Q: What does optB88-vdW give for cubic perovskite calcium metastannate?
A: The theoretical lowest direct bandgap is 2.071 eV.

Q: What does DFT (r2SCAN) give for cubic double perovskite Ba2BiO6Sb (+2.4% biaxial strain in the (001) plane)?
A: The theoretical lowest direct bandgap is 3.219 eV.